Simulation summary

According to PBEsol, the (11-20) facet of K4ZnPAs (R3m) (8.5 Å film) has an electron affinity of 2.55 eV.

At the PBE level, a Vac_N⁰ center (site 1 of 2) in Ta6CN2 (P312) (27-atom cell, from the pure elements) shows an energy of formation of 3.54 eV.

At the r2SCAN level, YScCu2 (P4/mmm) shows a DOS near E_F (about ±0.4 eV) of 0.660 states/eV per atom, a modulus of rigidity (Hill average) of 38.73 GPa, an E_VRH of 100.6 GPa and a mixing enthalpy with respect to Pm-3m YCu and Pm-3m ScCu of 32.20 meV/atom.

At the PBEsol level, a Ge_Sb center in gold diantimonide (Pa-3) (1 in 16) (remark: doubtful: it includes the strain energy of another functional's geometry) shows a substitutional energy of 0.20 eV.